First-principles data

harmonic transition-state theory on r2SCAN+rVV10//rev-vdW-DF2 predicts that dissociative splitting of I2(ads) to 2 I(ads) over Si-terminated NbSi₂ (10-12) (remark: the same calculation in rev-vdW-DF2 missed its lab check on barriers; the saddle is mainly another motion than the bond's breaking) has a log10(k1/s⁻¹), forward step, T = 200 °C of 11.7, a log10(k1/s⁻¹), forward step, T = 300 °C of 11.8, a log10(k1/s⁻¹), forward step, T = 400 °C of 11.8, a log10 of the reverse rate coefficient in s⁻¹ per surface site at 300 °C, for unit coverages of the reacting species of -13.7 and a base-10 logarithm of the reactive sticking coefficient at 300 °C of 0.0.
harmonic transition-state theory on optB88-vdW//rev-vdW-DF2 predicts that the reaction TiHCpCl2* + H* → TiCpCl2* + H2* on Al-terminated γ-TiAl(110) (remark: the same calculation in rev-vdW-DF2 missed its lab check on barriers; only an estimate, as no saddle converged) has a log10(kf/s⁻¹) at 200 °C, per site at unit coverages of 1.7, a log10(kf/s⁻¹) at 300 °C, per site at unit coverages of 3.7, a log10(kf/s⁻¹) at 400 °C, per site at unit coverages of 5.1 and a log10 of the reverse rate coefficient in s⁻¹ per surface site at 300 °C, for unit coverages of the reacting species of 7.5.
harmonic transition-state theory on r2SCAN+rVV10//rev-vdW-DF2 gives NH₂(a) → NH(a) + H(a) on the Ir(211) facet (remark: the same calculation in rev-vdW-DF2 missed its lab check on barriers) a log10(k1/s⁻¹), forward step, T = 200 °C of 0.3, a log10(k1/s⁻¹), forward step, T = 300 °C of 2.5, a log10(k1/s⁻¹), forward step, T = 400 °C of 4.1 and a log10 of the reverse rate coefficient in s⁻¹ per surface site at 300 °C, for unit coverages of the reacting species of 1.5.
harmonic transition-state theory on optB88-vdW//rev-vdW-DF2 gives CH₂CHCHCH₂O(a) → CH₂CHCHCH₂(a) + O(a) on the Ru(10-15) facet (remark: the same calculation in rev-vdW-DF2 missed its lab check on barriers) a log10(k1/s⁻¹), forward step, T = 200 °C of 5.4, a log10(k1/s⁻¹), forward step, T = 300 °C of 6.8, a log10(k1/s⁻¹), forward step, T = 400 °C of 7.9 and a log10 of the reverse rate coefficient in s⁻¹ per surface site at 300 °C, for unit coverages of the reacting species of -4.1.
harmonic transition-state theory on optB88-vdW//rev-vdW-DF2 predicts that the reaction cyclo[CH(SiI₃)CHCHCHCH]* → (Cp)* + SiI₃* on Co/Si-terminated CoSi(100) (remark: the same calculation in rev-vdW-DF2 missed its lab check on barriers) has a log10(k1/s⁻¹), forward step, T = 200 °C of 7.6, a log10(k1/s⁻¹), forward step, T = 300 °C of 8.7, a log10(k1/s⁻¹), forward step, T = 400 °C of 9.4, a log10 of the reverse rate coefficient in s⁻¹ per surface site at 300 °C, for unit coverages of the reacting species of -3.8 and a base-10 logarithm of the reactive sticking coefficient at 300 °C of 0.0.
harmonic transition-state theory on RPBE//rev-vdW-DF2 gives the reaction AlCpI2* → AlI2* + (Cp)* on Al-terminated θ-CuAl2(001) (remark: an adsorbate has partly split) a log10(k1/s⁻¹), forward step, T = 200 °C of 3.3, a log10(k1/s⁻¹), forward step, T = 300 °C of 4.6 and a log10(k1/s⁻¹), forward step, T = 400 °C of 5.5.
harmonic transition-state theory on rev-vdW-DF2 predicts that the reaction Al(C2H5)* → Al* + C2H5* on Al/Sc-terminated Al3Sc(111) precovered with 13.8 Al per nm² (1.16 nm² surface supercell) (remark: this method missed its lab check on clean surfaces' barriers; the saddle has no imaginary mode on a rigid slab) has a log10(k1/s⁻¹), forward step, T = 200 °C of 4.4, a log10(k1/s⁻¹), forward step, T = 300 °C of 5.8, a log10(k1/s⁻¹), forward step, T = 400 °C of 6.7 and a log10 of the reverse rate coefficient in s⁻¹ per surface site at 300 °C, for unit coverages of the reacting species of 8.7.
harmonic transition-state theory on RPBE//rev-vdW-DF2 predicts that the reaction Ti(CH3CH(CH3)O)* + H* → Ti* + CH3CH(CH3)OH* on Al-terminated Al3Ti(110) (remark: only an estimate, as no saddle converged) has a log10(kf/s⁻¹) at 200 °C, per site at unit coverages of -11.0, a log10(kf/s⁻¹) at 300 °C, per site at unit coverages of -6.8, a log10(kf/s⁻¹) at 400 °C, per site at unit coverages of -3.8 and a log10 of the reverse rate coefficient in s⁻¹ per surface site at 300 °C, for unit coverages of the reacting species of 7.7.
harmonic transition-state theory on r2SCAN+rVV10//rev-vdW-DF2 predicts that the reaction Mo(OH)Cl3* + H* → MoCl3* + H2O* on Mo(110) (remark: the same calculation in rev-vdW-DF2 missed its lab check on barriers; only an estimate, as no saddle converged; further bonds break past the saddle) has a log10(kf/s⁻¹) at 200 °C, per site at unit coverages of -7.9, a log10(kf/s⁻¹) at 300 °C, per site at unit coverages of -3.9, a log10(kf/s⁻¹) at 400 °C, per site at unit coverages of -1.0 and a log10 of the reverse rate coefficient in s⁻¹ per surface site at 300 °C, for unit coverages of the reacting species of 13.1.
harmonic transition-state theory on RPBE//rev-vdW-DF2 predicts that the reaction O3* → O2* + O* on Rh(111) precovered with 4.0 Cl per nm² (1.01 nm² cell) (remark: an adsorbed state may be short-lived; it may split as it lands; a stray imaginary mode, so a lower structure may lie near; no saddle was found on the path) has a log10(k1/s⁻¹), forward step, T = 200 °C of 12.1, a log10(k1/s⁻¹), forward step, T = 300 °C of 12.4 and a log10(k1/s⁻¹), forward step, T = 400 °C of 12.7.
harmonic transition-state theory on optB88-vdW//rev-vdW-DF2 gives the reaction Co(Cp)* + O* → Co(cyclo[CCHCHCHCH])* + OH* on Co(0001) (remark: the same calculation in rev-vdW-DF2 missed its lab check on barriers) a log10(kf/s⁻¹) at 200 °C, per site at unit coverages of -2.5, a log10(kf/s⁻¹) at 300 °C, per site at unit coverages of 0.1, a log10(kf/s⁻¹) at 400 °C, per site at unit coverages of 2.0 and a log10 of the reverse rate coefficient in s⁻¹ per surface site at 300 °C, for unit coverages of the reacting species of 5.0.
harmonic transition-state theory on r2SCAN+rVV10//rev-vdW-DF2 predicts that the reaction IrCp(CO)2* + H* → Ir(CO)2* + CpH* on Al/Ir-terminated IrAl(110) (remark: the same calculation in rev-vdW-DF2 missed its lab check on barriers; a much lower path may exist; DFT didn't follow the whole path) has a log10(kf/s⁻¹) at 200 °C, per site at unit coverages of -7.7, a log10(kf/s⁻¹) at 300 °C, per site at unit coverages of -4.0, a log10(kf/s⁻¹) at 400 °C, per site at unit coverages of -1.5 and a log10 of the reverse rate coefficient in s⁻¹ per surface site at 300 °C, for unit coverages of the reacting species of -5.5.
harmonic transition-state theory on rev-vdW-DF2 predicts that SiH₂SiH₂(ads) → 2 SiH₂(ads) on Mo₅Si₃(110) with Si termination (remark: this method missed its lab check on barriers; the saddle has no imaginary mode on a rigid slab) has a log10(k1/s⁻¹), forward step, T = 200 °C of 10.2, a log10(k1/s⁻¹), forward step, T = 300 °C of 10.6, a log10(k1/s⁻¹), forward step, T = 400 °C of 10.9 and a log10 of the reverse rate coefficient in s⁻¹ per surface site at 300 °C, for unit coverages of the reacting species of 9.2.
harmonic transition-state theory on RPBE//rev-vdW-DF2 predicts that the reaction MoF6* + Si* → MoF5* + SiF* on Si-terminated tetragonal MoSi2(112) precovered with 16.9 Si per nm² (1.24 nm² surface supercell) (remark: the layer rearranges into a lower form than its reference; the surface itself rearranges; the layer has a lower arrangement that the search missed; the path may rise further; only an estimate, as no saddle converged; may be too fast, as any rise to the separated fragments isn't counted) has a log10(kf/s⁻¹) at 200 °C, per site at unit coverages of -2.6, a log10(kf/s⁻¹) at 300 °C, per site at unit coverages of 0.1 and a log10(kf/s⁻¹) at 400 °C, per site at unit coverages of 2.0.
harmonic transition-state theory on RPBE//rev-vdW-DF2 predicts that O₃(a) → O₂(a) + O(a) on the Cu(111) facet (remark: it probably has a faster way to split) has a log10(k1/s⁻¹), forward step, T = 200 °C of 12.6, a log10(k1/s⁻¹), forward step, T = 300 °C of 12.7, a log10(k1/s⁻¹), forward step, T = 400 °C of 12.7, a log10 of the reverse rate coefficient in s⁻¹ per surface site at 300 °C, for unit coverages of the reacting species of 0.7 and a base-10 logarithm of the reactive sticking coefficient at 300 °C of 0.0.
harmonic transition-state theory on optB88-vdW//rev-vdW-DF2 predicts that the reaction Al(Me-amd)Cl* → AlCl* + Me-amd* on Al-terminated RuAl(100) (Me-amd: N,N'-dimethylacetamidinate) (remark: the same calculation in rev-vdW-DF2 missed its lab check on barriers) has a log10(k1/s⁻¹), forward step, T = 200 °C of 8.0, a log10(k1/s⁻¹), forward step, T = 300 °C of 9.1, a log10(k1/s⁻¹), forward step, T = 400 °C of 9.9 and a log10 of the reverse rate coefficient in s⁻¹ per surface site at 300 °C, for unit coverages of the reacting species of 9.7.
harmonic transition-state theory on optB88-vdW//rev-vdW-DF2 gives the reaction CH2C* → CHC* + H* on Si-terminated ZrSi2(021) (axes c < a < b) (remark: the same calculation in rev-vdW-DF2 missed its lab check on barriers) a log10(k1/s⁻¹), forward step, T = 200 °C of 3.5, a log10(k1/s⁻¹), forward step, T = 300 °C of 5.1, a log10(k1/s⁻¹), forward step, T = 400 °C of 6.2 and a log10 of the reverse rate coefficient in s⁻¹ per surface site at 300 °C, for unit coverages of the reacting species of 4.3.
harmonic transition-state theory on RPBE//rev-vdW-DF2 gives CHCHNH_ads → CHCHN_ads + H_ads on silicon-terminated NiSi₂(111) a log10(k1/s⁻¹), forward step, T = 200 °C of -0.1, a log10(k1/s⁻¹), forward step, T = 300 °C of 2.1, a log10(k1/s⁻¹), forward step, T = 400 °C of 3.7 and a log10 of the reverse rate coefficient in s⁻¹ per surface site at 300 °C, for unit coverages of the reacting species of 7.7.
harmonic transition-state theory on r2SCAN+rVV10//rev-vdW-DF2 gives the reaction Ta(N(CH3)2)N* + H* → TaN* + HN(CH3)2* on N-terminated ε-TaN(10-11) (remark: the same calculation in rev-vdW-DF2 missed its lab check on barriers; the saddle is only one stage's, and another may be higher; a lower path, on which other bonds change too, may exist; DFT didn't follow the whole path) a log10(kf/s⁻¹) at 200 °C, per site at unit coverages of -15.8, a log10(kf/s⁻¹) at 300 °C, per site at unit coverages of -10.9, a log10(kf/s⁻¹) at 400 °C, per site at unit coverages of -7.4 and a log10 of the reverse rate coefficient in s⁻¹ per surface site at 300 °C, for unit coverages of the reacting species of 0.6.
harmonic transition-state theory on RPBE//rev-vdW-DF2 predicts that SiClF₂_ads → SiClF_ads + F_ads on silicon-terminated CoSi₂(111) has a log10(k1/s⁻¹), forward step, T = 200 °C of 6.4, a log10(k1/s⁻¹), forward step, T = 300 °C of 7.5, a log10(k1/s⁻¹), forward step, T = 400 °C of 8.3 and a log10 of the reverse rate coefficient in s⁻¹ per surface site at 300 °C, for unit coverages of the reacting species of 10.7.
harmonic transition-state theory on optB88-vdW//rev-vdW-DF2 gives TiI* dissociation to Ti* + I* at the Si/Ti-terminated Ti₅Si₃(0001) surface (remark: the same calculation in rev-vdW-DF2 missed its lab check on barriers; the saddle has no imaginary mode on a rigid slab) a log10(k1/s⁻¹), forward step, T = 200 °C of 11.1, a log10(k1/s⁻¹), forward step, T = 300 °C of 11.3 and a log10(k1/s⁻¹), forward step, T = 400 °C of 11.4.
harmonic transition-state theory on rev-vdW-DF2 gives SiF₂N(CH₃)₂* -> SiFN(CH₃)₂* + F* on δ-Ni₂Si(100) with Ni termination, in the b < a < c setting (remark: this method missed its lab check on barriers) a log10(k1/s⁻¹), forward step, T = 200 °C of 1.8, a log10(k1/s⁻¹), forward step, T = 300 °C of 3.7, a log10(k1/s⁻¹), forward step, T = 400 °C of 5.0 and a log10 of the reverse rate coefficient in s⁻¹ per surface site at 300 °C, for unit coverages of the reacting species of 9.3.
harmonic transition-state theory on RPBE//rev-vdW-DF2 predicts that the reaction Ta((CH3)3CN)(N(CH3)2)3* → Ta((CH3)3CN)(N(CH3)2)2* + N(CH3)2* on Al-terminated Al3Ta(110) (remark: the reactant is unbound in this method, so this means little) has a log10(k1/s⁻¹), forward step, T = 200 °C of 9.3, a log10(k1/s⁻¹), forward step, T = 300 °C of 10.1 and a log10(k1/s⁻¹), forward step, T = 400 °C of 10.6.
harmonic transition-state theory on optB88-vdW//rev-vdW-DF2 predicts that the elementary step WCl₅* + B* → WCl₄* + BCl* on W(110) (remark: the same calculation in rev-vdW-DF2 missed its lab check on barriers; the barrier may be far too high, as the path may not begin at the reactant's lowest pose; only an estimate, as no saddle converged) has a log10(kf/s⁻¹) at 200 °C, per site at unit coverages of 6.5, a log10(kf/s⁻¹) at 300 °C, per site at unit coverages of 7.4, a log10(kf/s⁻¹) at 400 °C, per site at unit coverages of 8.1 and a log10 of the reverse rate coefficient in s⁻¹ per surface site at 300 °C, for unit coverages of the reacting species of 3.9.